First-principles data

PBEsol at r2SCAN's lattice gives a Ti–P defect pair (Ti_Hf–P_Si) in HfSiO₄ (space group #141) (charge 0, C2v symmetry) an average distance between the defect P atom and 4 neighboring O atoms of 1.547 Å.